Simulation summary

HfTi5C4 in C2/m, (101) surface / PBEsol / surface energy γ: 2.2 J/m²
BiScO4 in P2/c, no. 13 / HSE06 / volume per atom: 12 Å³ per atom